Simulation summary

compound & case & method & remark & result \\
\hline
Si-doped polar orthorhombic Hf0.25Zr0.75O2 (Pca2₁) with Si on 6.25% of cation sites & mechanically free, single Zr23Hf7Si2O64 SQS, monodomain, long axis as 1, polarization as 3, sign of P taken from the fluorite reference & r²SCAN+rVV10 & not checked against measurements; a more distorted form of the stress-free polar phase is lower & elastic stiffness coefficient c11 (Voigt notation) 301 GPa; elastic stiffness coefficient c22 (Voigt notation) 384 GPa; elastic stiffness coefficient c33 (Voigt notation) 377 GPa; elastic stiffness coefficient c23 (Voigt notation) 139 GPa; elastic stiffness coefficient c13 (Voigt notation) 92 GPa; elastic stiffness coefficient c12 (Voigt notation) 127 GPa \\
wurtzite-type Al0.67Sc0.33N containing 8.33 at.% substitutional arsenic on an anion basis & zero pressure, one Al32Sc16N44As4 SQS, single-domain state & r²SCAN+rVV10 & not checked against measurements & elastic stiffness coefficient c11 (Voigt notation) 285 GPa; elastic stiffness coefficient c12 (Voigt notation) 140 GPa; elastic stiffness coefficient c13 (Voigt notation) 110 GPa; elastic stiffness coefficient c33 (Voigt notation) 249 GPa; elastic stiffness coefficient c44 (Voigt notation) 86 GPa \\
polar orthorhombic (Pca21) HfO2 with Ho on 12.5% of the cation sites and compensating vacancies on 3.12% of the O sites & stress-free, one quasi-random Hf28Ho4O62 cell, single domain, axis 1 the long one and 3 along the polarization as counted from fluorite & LDA & not checked against measurements & elastic stiffness coefficient c11 (Voigt notation) 362 GPa; elastic stiffness coefficient c22 (Voigt notation) 396 GPa; elastic stiffness coefficient c33 (Voigt notation) 398 GPa; elastic stiffness coefficient c23 (Voigt notation) 142 GPa; elastic stiffness coefficient c13 (Voigt notation) 132 GPa; elastic stiffness coefficient c12 (Voigt notation) 161 GPa \\
ferroelectric orthorhombic ZrO2 (space group Pca21) with 3.12% of the anion sites occupied by N and 3.12% by Cl & fully relaxed Zr32O60N2Cl2 supercell, single-domain, x_1 along the long axis and x_3 along P, with P referenced to fluorite & r2SCAN & not checked against measurements & elastic stiffness coefficient c11 (Voigt notation) 337 GPa; elastic stiffness coefficient c22 (Voigt notation) 360 GPa; elastic stiffness coefficient c33 (Voigt notation) 362 GPa; elastic stiffness coefficient c23 (Voigt notation) 119 GPa; elastic stiffness coefficient c13 (Voigt notation) 91 GPa; elastic stiffness coefficient c12 (Voigt notation) 127 GPa \\
ZrO2:(Al,Cl) in the polar Pca2₁ phase, 6.25% cation-site Al and 3.12% anion-site Cl & mechanically free, single Zr30Al2O62Cl2 SQS, monodomain, long axis as 1, polarization as 3, sign of P taken from the fluorite reference & PBEsol & not checked against measurements & elastic stiffness coefficient c11 (Voigt notation) 284 GPa; elastic stiffness coefficient c22 (Voigt notation) 351 GPa; elastic stiffness coefficient c33 (Voigt notation) 350 GPa; elastic stiffness coefficient c23 (Voigt notation) 117 GPa; elastic stiffness coefficient c13 (Voigt notation) 80 GPa; elastic stiffness coefficient c12 (Voigt notation) 112 GPa \\
Si-doped polar orthorhombic Hf0.25Zr0.75O2 (Pca2₁) with Si on 3.12% of cation sites & mechanically free, single Zr24Hf7SiO64 SQS, monodomain, long axis as 1, polarization as 3, sign of P taken from the fluorite reference & HSE06 & not checked against measurements & elastic stiffness coefficient c11 (Voigt notation) 306 GPa; elastic stiffness coefficient c22 (Voigt notation) 388 GPa; elastic stiffness coefficient c33 (Voigt notation) 391 GPa; elastic stiffness coefficient c23 (Voigt notation) 129 GPa; elastic stiffness coefficient c13 (Voigt notation) 87 GPa; elastic stiffness coefficient c12 (Voigt notation) 116 GPa \\
Pca2₁ ZrO2 with 6.25% Na on cation sites, compensated by vacancies on 4.69% of O sites & mechanically free, single Zr30Na2O61 SQS, monodomain, long axis as 1, polarization as 3, sign of P taken from the fluorite reference & HSE06 & not checked against measurements & elastic stiffness coefficient c11 (Voigt notation) 316 GPa; elastic stiffness coefficient c22 (Voigt notation) 349 GPa; elastic stiffness coefficient c33 (Voigt notation) 358 GPa; elastic stiffness coefficient c23 (Voigt notation) 119 GPa; elastic stiffness coefficient c13 (Voigt notation) 95 GPa; elastic stiffness coefficient c12 (Voigt notation) 120 GPa \\
Pca2₁ HfO2 with 6.25% Lu on cation sites, compensated by vacancies on 1.56% of O sites & (001) film, -2% biaxial strain, Hf30Lu2O63 SQS cell, single domain, axis 1 = long axis, axis 3 ∥ P (fluorite reference) & LDA & not checked against measurements & elastic stiffness coefficient c11 (Voigt notation) 466 GPa; elastic stiffness coefficient c22 (Voigt notation) 411 GPa; elastic stiffness coefficient c33 (Voigt notation) 434 GPa; elastic stiffness coefficient c23 (Voigt notation) 159 GPa; elastic stiffness coefficient c13 (Voigt notation) 160 GPa; elastic stiffness coefficient c12 (Voigt notation) 215 GPa \\
Pca2_1 HfO2:(Y,Ce) with 6.25% Y and 3.12% Ce on the cation sublattice and 1.56% charge-compensating V_O on the O sublattice & mechanically free, single Hf29Y2CeO63 SQS, monodomain, long axis as 1, polarization as 3, sign of P taken from the fluorite reference & r2SCAN & not checked against measurements & elastic stiffness coefficient c11 (Voigt notation) 360 GPa; elastic stiffness coefficient c22 (Voigt notation) 391 GPa; elastic stiffness coefficient c33 (Voigt notation) 391 GPa; elastic stiffness coefficient c23 (Voigt notation) 128 GPa; elastic stiffness coefficient c13 (Voigt notation) 111 GPa; elastic stiffness coefficient c12 (Voigt notation) 140 GPa \\
HfO2 (polar orthorhombic, No. 29) doped with Sc and P on 6.25% and 6.25% of the cation sites respectively & mechanically free, single Hf28Sc2P2O64 SQS, monodomain, long axis as 1, polarization as 3, sign of P taken from the fluorite reference & HSE06 & not checked against measurements & elastic stiffness coefficient c11 (Voigt notation) 230 GPa; elastic stiffness coefficient c22 (Voigt notation) 350 GPa; elastic stiffness coefficient c33 (Voigt notation) 346 GPa; elastic stiffness coefficient c23 (Voigt notation) 123 GPa; elastic stiffness coefficient c13 (Voigt notation) 58 GPa; elastic stiffness coefficient c12 (Voigt notation) 96 GPa \\
polar orthorhombic (Pca21) Hf0.5Zr0.5O2 with Si on 6.25% of the cation sites and Ce on 6.25% of the cation sites & stress-free, one quasi-random Hf14Zr14Si2Ce2O64 cell, single domain, axis 1 the long one and 3 along the polarization as counted from fluorite & LDA & not checked against measurements & elastic stiffness coefficient c11 (Voigt notation) 332 GPa; elastic stiffness coefficient c22 (Voigt notation) 348 GPa; elastic stiffness coefficient c33 (Voigt notation) 348 GPa; elastic stiffness coefficient c23 (Voigt notation) 121 GPa; elastic stiffness coefficient c13 (Voigt notation) 123 GPa; elastic stiffness coefficient c12 (Voigt notation) 134 GPa \\
Pca2₁ Hf0.25Zr0.75O2 with 6.25% Ga on cation sites, compensated by vacancies on 1.56% of O sites & mechanically free, single Zr23Hf7Ga2O63 SQS, monodomain, long axis as 1, polarization as 3, sign of P taken from the fluorite reference & r²SCAN+rVV10 & not checked against measurements & elastic stiffness coefficient c11 (Voigt notation) 328 GPa; elastic stiffness coefficient c22 (Voigt notation) 387 GPa; elastic stiffness coefficient c33 (Voigt notation) 393 GPa; elastic stiffness coefficient c23 (Voigt notation) 132 GPa; elastic stiffness coefficient c13 (Voigt notation) 102 GPa; elastic stiffness coefficient c12 (Voigt notation) 131 GPa \\
Pca2₁ ZrO2 with 6.25% Ca on cation sites, compensated by vacancies on 3.12% of O sites & (001) film, +2% biaxial strain, Zr30Ca2O62 SQS cell, single domain, axis 1 = long axis, axis 3 ∥ P (fluorite reference) & r2SCAN & not checked against measurements; the polar phase is strongly distorted & elastic stiffness coefficient c11 (Voigt notation) 234 GPa; elastic stiffness coefficient c22 (Voigt notation) 309 GPa; elastic stiffness coefficient c33 (Voigt notation) 355 GPa; elastic stiffness coefficient c23 (Voigt notation) 94 GPa; elastic stiffness coefficient c13 (Voigt notation) 79 GPa; elastic stiffness coefficient c12 (Voigt notation) 65 GPa \\
Sn-doped polar orthorhombic ZrO2 (Pca2₁) with Sn on 6.25% of cation sites & (111) film, +2% biaxial strain, Zr30Sn2O64 SQS cell, single domain, axis 1 = long axis, axis 3 ∥ P (fluorite reference) & LDA & not checked against measurements & elastic stiffness coefficient c11 (Voigt notation) 295 GPa; elastic stiffness coefficient c22 (Voigt notation) 367 GPa; elastic stiffness coefficient c33 (Voigt notation) 359 GPa; elastic stiffness coefficient c23 (Voigt notation) 113 GPa; elastic stiffness coefficient c13 (Voigt notation) 79 GPa; elastic stiffness coefficient c12 (Voigt notation) 109 GPa \\
ZrO2 (polar orthorhombic, No. 29) doped with Ge and Ce on 3.12% and 3.12% of the cation sites respectively & mechanically free, single Zr30GeCeO64 SQS, monodomain, long axis as 1, polarization as 3, sign of P taken from the fluorite reference & LDA & not checked against measurements & elastic stiffness coefficient c11 (Voigt notation) 374 GPa; elastic stiffness coefficient c22 (Voigt notation) 385 GPa; elastic stiffness coefficient c33 (Voigt notation) 373 GPa; elastic stiffness coefficient c23 (Voigt notation) 135 GPa; elastic stiffness coefficient c13 (Voigt notation) 125 GPa; elastic stiffness coefficient c12 (Voigt notation) 155 GPa \\
wurtzite GaN co-doped with Mg (16.7% of cation sites) and Hf (16.7% of cation sites) & (0001) film, 0% biaxial strain, one Ga32Mg8Hf8N48 SQS, single-domain & r2SCAN & not checked against measurements & elastic stiffness coefficient c11 (Voigt notation) 286 GPa; elastic stiffness coefficient c12 (Voigt notation) 128 GPa; elastic stiffness coefficient c13 (Voigt notation) 109 GPa; elastic stiffness coefficient c33 (Voigt notation) 253 GPa; elastic stiffness coefficient c44 (Voigt notation) 80 GPa \\